Computed values

AlGa<sub>2</sub>BN<sub>4</sub> [P-42m] / PET-OMAD-S (machine-learned potential) / bulk modulus: 221 GPa
Ga<sub>3</sub>PAsSb [Imm2] / optB88-vdW / volume per atom: 25 Å^3/atom